Computed values

Crystal	Symmetry	System	Method	Result
Hg2Se3Te2Zn3	R3m	(11-20) surface, 8.5 Å thick layer	r²SCAN	mean distance to the nearest neighbour 2.523 Å; distance between the film's outermost nuclei 7.749 Å; shortest distance between two atoms 2.409 Å
InPt2Y	-	film with its surfaces parallel to the (010) planes, ~9 Å thick, indexed on the ordered crystal's axes, outermost In replaced by Cd	GGA-PBEsol	mean distance to the nearest neighbour 2.771 Å; height between the outermost atoms 6.790 Å; distance from a replaced site to the nearest atom of the rest of the film 2.758 Å
AlAs2Ga4P3	R3m	(11-20) surface, 5.9 Å thick layer	HSE	mean distance to the nearest neighbour 2.363 Å; distance between the film's outermost nuclei 4.509 Å; shortest distance between two atoms 2.322 Å
GeSc5Te4	I4/m	(100) surface, 9.1 Å thick layer	r²SCAN	mean distance to the nearest neighbour 2.746 Å; distance between the film's outermost nuclei 8.699 Å; shortest distance between two atoms 2.600 Å